Computed values

* OH-terminated amorphous SiO2 (4.1 OH nm⁻²), etch step (*O)2SiF2 + FNO(g) → (*O)SiF3 + *ONO (FNO breaking the Si-O back bond; once the site has reacted with 1 HF), Si site with initial bond lengths Si-F 1.57, 1.58 Å and Si-O 1.60, 1.61 Å, breaking the 1.61 Å bond, 1.45 nm² cell: HSE06-D3(BJ)//r2SCAN+rVV10 with a CCSD(T) cluster correction (remark: r2SCAN+rVV10 missed its lab check on barriers; a lower path may exist; one patch of a glass that a learned potential made; one site of one small amorphous model; the surface is metastable, as it has a lower form) energy barrier from the adsorbed reactants to the transition state 0.52 eV, E(TS) − E(separated reactants) 0.07 eV, reverse activation barrier 0.49 eV